Calculated properties

r2SCAN+rVV10 gives a surface Rh atom (bonded to 9 Rh, and to S of the adsorbate; 0.1 Å above the adsorbate-free surface's top heavy atom; one of 3 alike) beside adsorbed atomic S on bare Rh(111) surface (surface coverage 1.01 nm⁻²) a shortest Rh–Rh bond length of 2.64 Å, a max. Rh-Rh bond distance of 2.76 Å and a r(Rh_surf–S_ads) of 2.24 Å.